Calculations on La4GeZrO10 (Amm2) with MACE-MPA-0 (machine-learned potential) yield a lowest optical-branch frequency at the BZ center (negative for an imaginary mode) of -206.7 cm⁻¹. Calculations on OsCe2LiO6 (P21/c, No. 14) with SevenNet-0 (machine-learned potential) yield a lowest optical-branch frequency at the BZ center (negative for an imaginary mode) of 47.86 cm⁻¹. With BLYP, we obtain for SrLaZn2Si2 (P-3m1) a lowest optical-branch frequency at the BZ center (negative for an imaginary mode) of 82.03 cm⁻¹. Calculations on Pt3Cr (Pmmn, No. 59) with PET-OMat-S (machine-learned potential) (remark: not the ground state) yield a lowest optical-branch frequency at the BZ center (negative for an imaginary mode) of 64.92 cm⁻¹. With PET-OMAD-S (machine-learned potential), we obtain for SnZnNa2SSe3 (Cm, No. 8) a lowest optical-branch frequency at the BZ center (negative for an imaginary mode) of 65.91 cm⁻¹. Calculations on BaRuAs (P4/nmm) with rVV10 yield a lowest optical-branch frequency at the BZ center (negative for an imaginary mode) of 62.14 cm⁻¹. Calculations on Cd4MgS4Se (Imm2, No. 44) with GGA-PBEsol yield a lowest optical-branch frequency at the BZ center (negative for an imaginary mode) of 37.64 cm⁻¹. Calculations on InLa5Se4 (I4/m, No. 87) with PET-OMat-S (machine-learned potential) yield a lowest optical-branch frequency at the BZ center (negative for an imaginary mode) of 63.12 cm⁻¹. With MACE-MPA-0 (machine-learned potential), we obtain for HfAl2BaO6 (I-42m, No. 121) a lowest optical-branch frequency at the BZ center (negative for an imaginary mode) of -217.7 cm⁻¹. With r2SCAN meta-GGA, we obtain for a sheet of NbS2 (-1% uniaxial strain in its plane, at right angles to a shortest lattice vector) a lowest optical-branch frequency at the BZ center (negative for an imaginary mode) of 207.7 cm⁻¹. With MACE-MPA-0 (machine-learned potential), we obtain for MnTa3B4 (Pmm2) a lowest optical-branch frequency at the BZ center (negative for an imaginary mode) of 117.4 cm⁻¹. Calculations on PtRu (P4/mmm, No. 123) (sheared by +3.38% between the [001] and [100] axes) with PET-OMAD-S (machine-learned potential) yield a lowest optical-branch frequency at the BZ center (negative for an imaginary mode) of 152.5 cm⁻¹. With MACE-MPA-0 (machine-learned potential), we obtain for CoCr5 (Cmmm, No. 65) (remark: not the ground state) a lowest optical-branch frequency at the BZ center (negative for an imaginary mode) of 118.7 cm⁻¹. Calculations on Ni3Pd2Co2 (Cm, No. 8) with MACE-MPA-0 (machine-learned potential) yield a lowest optical-branch frequency at the BZ center (negative for an imaginary mode) of 112.2 cm⁻¹. With MACE-MPA-0 (machine-learned potential), we obtain for Ru4MoV5 (P4/mmm, No. 123) a lowest optical-branch frequency at the BZ center (negative for an imaginary mode) of 65.86 cm⁻¹. Calculations on SrPbCr2O8 (I-4m2) with CAM-B3LYP+SOC yield a lowest optical-branch frequency at the BZ center (negative for an imaginary mode) of 57.24 cm⁻¹. Calculations on Hg4PbS3Se2 (C2/m, No. 12) with PET-OMAD-S (machine-learned potential) yield a lowest optical-branch frequency at the BZ center (negative for an imaginary mode) of -68.29 cm⁻¹. With MACE-MPA-0 (machine-learned potential), we obtain for IrY6O12 (R-3, No. 148) a lowest optical-branch frequency at the BZ center (negative for an imaginary mode) of 102.5 cm⁻¹. With vdW-DF-C09, we obtain for SnNi3S4 (P-43m) a lowest optical-branch frequency at the BZ center (negative for an imaginary mode) of 71.15 cm⁻¹. Calculations on PdCsO6Cl (P312, No. 149) with SevenNet-l3i5 (machine-learned potential) yield a lowest optical-branch frequency at the BZ center (negative for an imaginary mode) of -261.0 cm⁻¹. With MACE-MPA-0 (machine-learned potential), we obtain for Pb4SnS3Se2 (I4/mmm) a lowest optical-branch frequency at the BZ center (negative for an imaginary mode) of -101.5 cm⁻¹. With PET-OMat-S (machine-learned potential), we obtain for Ga5CoU (P4/mmm, No. 123) a lowest optical-branch frequency at the BZ center (negative for an imaginary mode) of 97.83 cm⁻¹. Calculations on Au2Rh2Pb4CN (I4/mmm, No. 139) with GGA-PBEsol yield a lowest optical-branch frequency at the BZ center (negative for an imaginary mode) of -101.4 cm⁻¹. With PET-OMat-S (machine-learned potential), we obtain for PtAu7 (I4/mmm, No. 139) a lowest optical-branch frequency at the BZ center (negative for an imaginary mode) of 56.79 cm⁻¹.